Within DFT-r2SCAN, gold at the Σ17 (410)[001] symmetric tilt boundary in face-centered cubic copper (areal solute density 1/0.79 nm⁻²) (remark: not checked against measurements) is found to have an E(solute at its as-cleaved free-surface site) − E(solute on a substitutional site in bulk Cu) of -0.59 eV.

Re at the coincidence interface of Cu(111) with bcc Ta(110) (area per solute 0.78 nm², surface cell ratio 14:10, relative rotation 10.2°, residual Ta strain 3.1% / -2.7%) was studied in DFT-r2SCAN (remark: not checked against measurements; an idealized interface, with no sites tried inside the Ta; the conductor would break within itself first), where its impurity segregation energy at the cleaved Ta surface with respect to a substitutional site in the Cu bulk (negative values favour segregation) equals -1.03 eV.

In segregated to the coincidence interface between Cu(001) and TiN(001) (one solute per 0.83 nm² of interface, lattice-matched at 13:9 surface cells with a 33.7° twist, mismatch strain of 1.5% and 1.5% taken up by TiN) was studied in DFT-r2SCAN (remark: not checked against measurements; an idealized interface, with no sites tried inside the TiN), where its surface segregation energy, substitutional solute in bulk Cu to the TiN fracture surface, negative if bound equals 0.37 eV.

Within DFT-r2SCAN, W at the Cu(111)‖3C-SiC(111) coincidence interface, SiC being Si-terminated (one solute per 0.72 nm² of interface, lattice-matched at 13:9 surface cells with a 13.9° twist, mismatch strain of -1.4% and -1.4% taken up by SiC) (remark: not checked against measurements; an idealized interface, with no sites tried inside the SiC; the conductor would break within itself first) is found to have a solute free-surface segregation energy, Cu fracture surface vs bulk Cu substitutional site (negative if favourable) of -0.19 eV.

P at the coherent Cu(111)–2 ML h-BN interface (one solute per 0.66 nm² of interface, lattice-matched at 1:1 surface cells with a 0° twist, mismatch strain of 0.7% and 0.7% taken up by BN) was studied in r2SCAN+rVV10 (remark: not checked against measurements; an idealized interface, with no sites tried inside the BN; includes a transfer of charge that parted faces wouldn't have), where its surface segregation energy, substitutional solute in bulk Cu to the BN fracture surface, negative if bound equals 3.42 eV.